First-principles data

compound	space group	system	method	remark	result
CTe₂ (carbon ditelluride)	Pbcn, #60	at 0.5 GPa	rVV10	-	volume per atom 32.2 Å^3/atom
Fe₅S₆	P3̄1c, #163	-	PET-OMat-S (machine-learned potential)	without LO-TO splitting	highest phonon wavenumber at q = 0 (without LO–TO splitting) 363 cm-1